formula & space group & functional & result \\
\hline
In4AsP3 & I-42m & HSE06 & theoretical direct band gap 1.10 eV \\
orthorhombic Hf$_{3}$O$_{3}$N$_{2}$ & #63 & HSE06 & theoretical direct band gap 4.74 eV; calculated density 9.08 g cm⁻³; ΔE vs. competing phases 24 meV per atom \\
Na5GaF8 & Cmmm & HSE06 & theoretical direct band gap 8.04 eV \\
Bi12GeO20 & I23 & HSE06 & theoretical direct band gap 3.97 eV \\
α-beryllium dihydride & #72 & r2SCAN+rVV10 & theoretical direct band gap 5.89 eV \\
orthorhombic TaGd$_{3}$O$_{7}$ & #63 & HSE06 & theoretical direct band gap 4.90 eV \\
Hg3CdS4 & P-43m & r2SCAN+rVV10 & theoretical direct band gap 0.19 eV \\
orthorhombic Na$_{3}$VO$_{4}$ (trisodium orthovanadate) & #31 & HSE06 & theoretical direct band gap 5.82 eV \\